HSE06 ΔSCF on r2SCAN geometries predicts that an In atom (with a share of the trapped electrons; neighbours O at 2.12, 2.17, 2.24 and 2.29 Å; nearest metal Zn at 2.60 Å; 1.85 Å from the defect) at an O vacancy (charge 0; the missing O was bonded to 2 In, 1 Ga and 1 Zn; nearest metals Zn at 1.8 Å, In at 1.9 Å, In at 2.7 Å, Ga at 3.3 Å and Ga at 3.5 Å) in amorphous InGaZnO4 (cooled at 270 K/ps) (remark: not checked against measurements; a learned potential made the glass; includes a lasting rearrangement of the glass) has an In 3d chemical shift in binding energy, referenced to the average of all In sites in the defect-free film of -0.83 eV.